MgZn2As2 (magnesium zinc arsenide) in P-3m1, (20-21) face by r²SCAN+rVV10 → surface energy 0.71 J/m2
Ba3IrO6 (barium iridium oxide) in C2/m, (001) face by DFT (r2SCAN) → surface energy 0.83 J/m2
TeSe5 (02-1) surface in P1 by r²SCAN+rVV10 → surface energy 0.23 J/m2
Nb-W compound Nb3W in Fm-3m, (210) face by DFT (r2SCAN) → surface energy 2.75 J/m2
Cs2TlP7 (cesium thallium phosphide) in Cm, (130) face by r²SCAN+rVV10 → surface energy 0.28 J/m2
Co3RhSn3Ge3Te6 (21-31) surface in R-3, without spin polarization by DFT (r2SCAN) (remark: may be polar) → surface energy 0.82 J/m2
ilmenite-type ZnTiO3 in R-3, (10-14) surface by DFT (r2SCAN) → surface energy 0.91 J/m2
K2ZnSiS4 in C2/c, (201) surface by DFT (r2SCAN) → surface energy 0.20 J/m2